Formula  System  Method  Remark  Isotropic ²⁹Si hyperfine parameter A_iso [MHz]  A_dip(²⁹Si) (A∥ = A_iso + 2A_dip) [MHz]
diamond cubic Si  (Al_Si + In_Si) complex, charge -1, spin 1/2, about C3v symmetry, nucleus: Si with 4 Si at 2.35 to 2.36 Å, 5.81 Å from the atom with the most spin, mean of 3 alike  r2SCAN on HSE06 geometries  the isotropic part lacks core polarization  -10.5  -1.64